the aqueous reaction HOOCCOOH + Ge(OH)3(OGe(OH)3) → Ge(OH)3(OC(O)(C(O)(OH))) + Ge(OH)4 (undissociated molecules at 1 mol/L in pure water, no explicit solvent) was studied in PBE0-D3(BJ)/SMD//B3LYP-D4 (remark: checked against only a few measurements), where its G(products) − G(reactants) at 25 °C equals 5.3 kJ/mol.
Within rev-vdW-DF2, MoH2Cp2 adsorbed on Si-terminated tetragonal MoSi2(112) precovered with 4.8 CH3 per nm² (1.65 nm² cell) (remark: this method missed its lab check on clean surfaces) is found to have an adsorption energy E_ads (negative = bound) of -0.44 eV.
Within HSE06, N on O's site next to Zn on Sn's site in rutile SnO2 (P42/mnm) (in its lowest form at each charge) (remark: the supercell may bias an open shell's anisotropy; not checked against measurements) is found to have a ΔEf (q = 0) at a hydrostatic volume change ΔV/V0 = -1.5% of 63 meV, a ΔEf (q = 0) at a hydrostatic volume change ΔV/V0 = +1.5% of -77 meV, a strain-induced shift in formation energy under -2% in-plane biaxial strain on (001), charge state q = 0 of -69 meV, a strain-induced shift in formation energy under +2% in-plane biaxial strain on (001), charge state q = 0 of 0 meV, an E_form(ε = -1%) − E_form(ε = 0), uniaxial σ ∥ [100], q = 0, lowest-energy orientation of -44 meV and an E_form(ε = +1%) − E_form(ε = 0), uniaxial σ ∥ [100], q = 0, lowest-energy orientation of -37 meV.
Within ωB97M-V/C-PCM//B3LYP-D4, Si–N bond rupture upon HF attack on the silicon nitride model compound SiF3-N(SiH3)2 in aqueous media (6 further explicit waters, etchant at 1 mol/L, associative path) (remark: this method missed its lab check; the change with temperature is unreliable; ωB97M-V's Si-N barriers are far below those from measured etch rates) is found to have a log10 of the Eyring rate constant per bond (s⁻¹) at 80 °C and 1 M etchant of 5.8.
Within HSE06-D3(BJ)//r2SCAN+rVV10, the ligand transfer O* + CF4 → O-CF3* + F*, which hands F to a top Hf atom (originally bonded to 5 O) on adsorbate-free amorphous HfO2 (1.19 nm² cell) (remark: not checked against measurements; a lower path may exist; one patch of a glass that a learned potential made) is found to have an activation energy Ea, referenced to the adsorbed state of 1.92 eV, a transition-state energy relative to the separated reactants of 1.58 eV, a reverse activation energy of 3.60 eV and an overall barrier height, max(Ej − Ei) for state j after state i of 1.92 eV.
Within r²SCAN, interstitial H in amorphous In-Mg oxide (In:Mg = 5:1) (charge -1, as a hydroxyl whose O is bonded to In at 2.22 Å, In at 2.24 Å, In at 2.57 Å, with the next O 1.88 Å from H) (remark: a learned potential made the glass; this method's wavenumbers just missed their lab check) is found to have a ν_O-H (harmonic) of 3481 cm-1, a R_O-H of 0.977 angstrom and a Bader charge of H of 0.58 e.
The etch reaction Fe(s) + 2 CH3COOH(g) → Fe(CH3COO)2(g) + H2(g) of bulk Fe (Im-3m) was studied in r2SCAN+rVV10 (remark: its electronic state is in doubt), where its overall reaction energy, normalized per atom removed equals 0.90 eV.
an added Pt atom in a-Ta75Si25 (relaxed from the largest voids, mean over sites) was studied in PBEsol on r2SCAN geometries (remark: the same calculation in r2SCAN missed its lab check; a learned potential made the glass; single hops understate the barrier to diffusion), where its smallest single-jump activation barrier equals 0.91 eV and its E_sol at the saddle point of the easiest hop, referenced to bulk Pt equals 0.79 eV.
the gas-phase OA reaction Ru(cod)(CO)2 + SiH2Cl2 ⟶ RuH(SiHCl2)(cod)(CO)2 (cod: 1,5-cyclooctadiene) was studied in ωB97M-V//ωB97X-D3(BJ) (remark: this method missed its lab check on transition metals' reaction enthalpies), where its reaction enthalpy ΔHr (298 K) equals -170.9 kJ/mol, its Gibbs free energy of the products relative to the reactants at 100 °C and 1 bar equals -99.7 kJ/mol, its Gibbs free energy of the products relative to the reactants at 200 °C and 1 bar equals -80.1 kJ/mol, its Gibbs free energy of the products relative to the reactants at 300 °C and 1 bar equals -60.6 kJ/mol and its Gibbs free energy of the products relative to the reactants at 400 °C and 1 bar equals -41.1 kJ/mol.
A F_i center in cubic RuTi (Pm-3m, cubic) (under 1 bar each of HF and H2, if no compound forms) was studied in PBEsol on rescaled r2SCAN geometries (remark: not checked against measurements), where its log₁₀ ceq (dissolved F atoms per host atom, T = 100 °C) equals -54.0, its log₁₀ ceq (dissolved F atoms per host atom, T = 400 °C) equals -31.7 and its log₁₀ ceq (dissolved F atoms per host atom, T = 800 °C) equals -21.2.
Within r2SCAN+rVV10, the reaction Ga(C2H5)3(g) → Ga(C2H5)2* + C2H5* (dissociative adsorption; Ga(C2H5)2 goes to the P atom and C2H5 to the Ga atom) at two bonded surface atoms (bare Ga and bare P) on GaP(110) (clean surface) (1.25 nm² cell) is found to have a length of the newly formed Ga–P bond in the product of 2.35 angstrom and a length of the newly formed C–Ga bond in the product of 1.99 angstrom.
Within transition-state theory with Eckart tunneling on ωB97M-V//ωB97X-D3(BJ), the bimolecular gas-phase exchange TaH(CH3)3Cl + SiH4 → TaH2(CH3)3 + SiH3Cl (remark: not checked against measurements) is found to have a log10 k at 100 °C (high-pressure limit, k in cm³ molecule⁻¹ s⁻¹) of -26.2, a log10 k at 200 °C (high-pressure limit, k in cm³ molecule⁻¹ s⁻¹) of -23.5, a log10 k at 300 °C (high-pressure limit, k in cm³ molecule⁻¹ s⁻¹) of -21.8 and a log10 k at 400 °C (high-pressure limit, k in cm³ molecule⁻¹ s⁻¹) of -20.5.
Within r2SCAN+rVV10, the reaction Hf-O + H2 → Hf-H + H-O of one molecule with one Hf-O bond in HfAl2O5 glass (at one 2.09 Å bond picked for a low transition state, with the attacked Hf bonded to 6 O, and the leaving O to 2 Al and 1 Hf at angles of 99° and 111° to the bond) (remark: this method missed its lab check on reaction energies; a learned potential made the glass; other bonds change too; the search is unsure in glasses with a metal; the attacked bond doesn't fully break) is found to have an energy change on reaction, starting from the free gas and the gas-free glass (negative when favoured) of 0.97 eV.
Within r²SCAN, an O atom (bonded to 2 In and 1 Ga; 2.90 Å from the defect) at interstitial H (charge -1; as H on metal; nearest metals In at 1.8 Å, In at 2.1 Å, Ga at 2.7 Å, In at 3.2 Å and Ga at 3.4 Å) in amorphous In-Ga oxide (In:Ga = 1:1) (remark: such values missed their lab check; a learned potential made the glass; usually not the lowest form at this charge; includes a lasting rearrangement of the glass) is found to have a ¹⁷O quadrupolar coupling constant C_Q of 4.87 MHz and a quadrupole asymmetry parameter η of 0.52.
The recoil ejection of O from the surface of Ru(0001), with a quarter layer of O in hcp hollows (2×2) (kick 25° from the outward normal at a random open azimuth to the O atom, which has 3 O-Ru bonds to the surface and is outermost, 1.01 nm² cell at 0 K) was studied in r2SCAN molecular dynamics (remark: not checked against measurements), where its estimated outward translational energy of the desorbed O atom after a recoil of 7.612 eV equals 0.14 eV, its estimated outward translational energy of the desorbed O atom after a recoil of 8.12 eV equals 0.58 eV and its estimated outward translational energy of the desorbed O atom after a recoil of 9.565 eV equals 1.78 eV.
An O atom (bonded to 3 Ga; 2.74 Å from the defect) at an O vacancy holding one H (charge -1; as H on metal; the missing O was bonded to 3 Ga; nearest metals Ga at 2.0 Å, Ga at 2.0 Å, Ga at 2.6 Å, Ga at 2.7 Å and Ga at 3.0 Å) in Ga2O3 in the amorphous phase was studied in r²SCAN (remark: such values missed their lab check; a learned potential made the glass; metals trap two of the electrons), where its ¹⁷O quadrupolar coupling constant C_Q equals 5.46 MHz and its quadrupole asymmetry parameter η equals 0.38.